First-principles data

## Hf3W3Zr2C4 (space group P3m1), +1.2% biaxial strain in the (0001) plane
GGA-PBEsol results
density of states within about 0.4 eV of the Fermi level: 0.669 states/eV per atom
energy relative to the unstrained cell: 4.323 meV/atom
mean in-plane stress, positive in tension: 4.089 GPa

## Nb2W2SSe7 (space group P3m1), at 4 GPa
PBE+D3(BJ) results
density of states within about 0.4 eV of the Fermi level: 0.388 states/eV per atom

## Ta4Ru2C3N3 (space group P-62m, No. 189)
PBE+rVV10L results
remark: doubtful
density of states within about 0.4 eV of the Fermi level: 0.561 states/eV per atom

## IrV2NbO8 (space group Cmmm)
GGA-PBEsol results
density of states within about 0.4 eV of the Fermi level: 0.343 states/eV per atom
spin polarisation near the Fermi level: 35.25 %
largest spin moment on one atom: 0.576 μB

## TaMo3S6Se2 (space group Pm), +1% biaxial strain in the (001) plane
PBE+D3(BJ) results
remark: doubtful
density of states within about 0.4 eV of the Fermi level: 0.246 states/eV per atom

## CuMnSb (space group I-4m2)
GGA-PBEsol results
density of states within about 0.4 eV of the Fermi level: 0.402 states/eV per atom
largest spin moment on one atom: 3.834 μB
measured: CuMnSb (cubic, F-43m): ordered moment 3.9 μB (for Mn, 4.2 K)

## ZrNbN2 (space group P3m1, No. 156), shear strain of +2.25% between the [11-20] and [1-100] directions
DFT-LDA results
density of states within about 0.4 eV of the Fermi level: 0.407 states/eV per atom

## HfZrV2S8 (space group P2/m, No. 10), spin-restricted
DFT-LDA results
remark: doubtful
density of states within about 0.4 eV of the Fermi level: 0.580 states/eV per atom

## Re2STe3 (space group P-3m1)
r²SCAN results
density of states within about 0.4 eV of the Fermi level: 0.821 states/eV per atom

## Si2GeSn (space group Cm), +3.6% shear strain between [010] and [100]
GGA-PBEsol results
density of states within about 0.4 eV of the Fermi level: 0.125 states/eV per atom
energy relative to the unstrained cell: 3.163 meV/atom
shear stress: 1.197 GPa

## CdSnO2 (space group Pm, No. 6), using the MgSnO2 cell parameters
PBE+D3(BJ) results
density of states within about 0.4 eV of the Fermi level: 0.089 states/eV per atom

## Ba3Ag2 (space group R-3, No. 148), -1% [11-20] uniaxial strain
GGA-PBEsol results
density of states within about 0.4 eV of the Fermi level: 0.909 states/eV per atom
energy relative to the unstrained cell: 0.285 meV/atom
uniaxial stress, positive in tension: -0.200 GPa